| Crystal | Symmetry | System | Method | Remark | Total magnetization of the cell [μB] | Largest local spin magnetic moment μ_spin [μB] |
|---|---|---|---|---|---|---|
| ZrSiC2 | R3m | V_Si^0, cell size N_atoms = 28 | LDA | doubtful | 0.200 | 0.031 |